LaIr2CoAl4 (space group R-3m), Fe substituting for Ir, 1 in 8 by DFT-HSE06 => substitutional energy 3.47 eV
orthorhombic GaNbO₄ (gallium niobate) (space group Pnc2) by DFT-HSE06 => computed min. direct gap 4.907 eV
tetragonal Ni₄Sb₃SnSr₂ (space group P-4m2), neutral Ni-on-Sb antisite defect (4-fold site), 30-atom cell, from the pure elements by N12 (remark: doubtful: it includes the strain energy of another functional's geometry) => formation energy 1.73 eV
tetragonal B₂Rh₅Sc₂Zn (space group P4/mbm), neutral B-on-Zn antisite defect, 40-atom cell by DFT-r2SCAN => mean outward relaxation of the nearest neighbours around the defect -0.119 angstrom, largest host-atom relaxation distance 0.125 angstrom
rhombohedral ordered Cd₀.₆Hg₀.₄S₀.₄Te₀.₆ (space group R3m), (11-20)-oriented surface, 4.4 Å film by DFT-r2SCAN => computed bandgap 1.96 eV
monoclinic Cu₃Pd₂ (space group C2/m), neutral vacant Cu site (site 2 of 2), 30-atom cell by HSE12s => electronic DOS in a window of about ±0.4 eV centered on the Fermi energy 0.194 states/eV per atom
Pt3Si (space group C2/m), Ag substituting for Pt (site 2 of 3), 1 in 24 by HSEsol => electronic DOS in a window of about ±0.4 eV centered on the Fermi energy 0.199 states/eV per atom
hexagonal Ir₃Nb (space group P6₃/mmc), (10-10)-oriented surface, 9.6 Å film by rev-vdW-DF2 => electronic DOS in a window of about ±0.2 eV centered on the Fermi energy 0.879 states/eV per atom